Computed values

According to r²SCAN+rVV10, the band of the In-O stretch of OH bonded to In and Zn (mixed with the Al-O stretch of O bonded to Al, Ga and In; Ga-O stretch of O bonded to Al, Ga and In; 2 modes per cell) at the reacting site after the step O-H* + O-AlMe2* → (O)2AlMe* + CH4 (earlier: AlMe3 monomer binds at O-H and loses Me as CH4) on a-InGaZnO₄ (6.9 OH/nm²) (1.2 nm² surface cell) (remark: not checked against measurements; one small patch, and a learned potential made the glass; noisy force constants; the product may have lower forms) has an IR intensity per cell with the field normal to the surface of 30 km/mol. At the LAK on r²SCAN geometries level, an O atom (neighbours Zn at 1.92 Å (which has 4 O), Zn at 1.94 Å (4 O), In at 2.08 Å (5 O), Zn at 2.08 Å (4 O); 2.96 Å from the defect) at an O vacancy holding one H (charge +1; as H on metal; the missing O was bonded to 1 In and 3 Zn; nearest metals Zn at 1.8 Å, In at 2.1 Å, Zn at 2.5 Å, Zn at 2.6 Å and Zn at 2.9 Å) in amorphous In-Zn-O with In:Zn = 1:3 (remark: such values missed their lab check; a learned potential made the glass) shows a ¹⁷O C_Q of -2.92 MHz and an EFG asymmetry parameter η of 0.26.